formula & space group & system & method & result \\
\hline
monoclinic Hf2Ta5NbC6 & No. 8 & dopants close together & r²SCAN & N(E) within ~0.4 eV of E_F 0.390 states/eV per atom; defect pairing energy (negative when pairing is favourable) 0.079 eV \\
Hf4NbMoN6 & Amm2 & - & mBEEF & N(E) within ~0.4 eV of E_F 0.299 states/eV per atom \\
TaWS3Te & - & bismuth at the tellurium position (Bi_{Te}) in a sheet, 1 out of 6 & mBEEF & N(E) within ~0.4 eV of E_F 0.459 states/eV per atom \\
tetragonal TiRuAl5 & No. 123 & - & mBEEF & N(E) within ~0.4 eV of E_F 0.403 states/eV per atom \\